HSE gives PbLa2Te4 (I-42d, #122) a calculated smallest valence-to-conduction band separation at the same k-point of 1.79 eV and a calculated band gap with SOC of 1.30 eV.
r2SCAN+rVV10 gives ZrTa2C2 (Immm) a bulk modulus B of 223 GPa.
GGA-PBEsol predicts that the In2AsSe(001) surface (P4/mmm, #123) has a γ_surf of 0.4 J/m².
HSE gives ordered K0.5Li0.5GdMo2O8 (C2/c, #15) a calculated smallest valence-to-conduction band separation at the same k-point of 4.75 eV.
r²SCAN gives the (10-14) surface of La2SnAs (R-3m) (remark: on (10−14)) an Ea(H2(g) dissociative adsorption, r2SCAN) of 0 eV.
r2SCAN+rVV10 predicts that Ca2Bi (I4/mmm, #139) has an enthalpy of formation of -0.9 eV/atom.
r²SCAN gives the RbNbSBr4(211) surface (P4/n, #85) a γ_surf of 0.1 J/m².
a calculation of effective masses (r2SCAN on HSE06's structure, without spin-orbit coupling) gives In2SnO5 (Cmcm) an energy separation between the CBM and the opposite-spin conduction band edge of 0.00 eV, an interband spacing to the next-higher band at the electron band edge of 2.77 eV, a minimum splitting between the top two valence bands near the VBM of 0.06 eV, a hole effective mass in the lightest direction of 0.88 m_0, a hole effective mass in the heaviest direction of 6.38 m_0 and an energy separation between the VBM and the opposite-spin valence band edge of 0.00 eV.